DFT results

Crystal & Space group & Functional & Interband ε2 (0.5 eV) & Interband ε2 (0.75 eV) & Interband ε2 (1 eV) & Interband ε2 (1.25 eV) & Interband ε2 (1.5 eV) & Interband ε2 (2 eV) \\
\hline
SrMg & C2/m, no. 12 & r²SCAN & 64 & 51 & 25 & 16 & 15 & 6.6 \\